Calculated properties

hydroxylated m-HfO<sub>2</sub>(001) slab with 7.6 bridge-bonded OH per nm² of surface, surface Hf atom (bonded to 6 O, and to F of the adsorbate; 1.1 Å below the adsorbate-free surface's top heavy atom) beside intact adsorbed MoF6, adsorption density 0.95 nm⁻²; r2SCAN on r2SCAN+rVV10 geometries (remark: at best metastable, as a reacted form is lower); Hf Bader charge (ground state): 2.68 e; Q<sub>Bader</sub> of Hf (final state, incl. core-hole charge): 2.85 e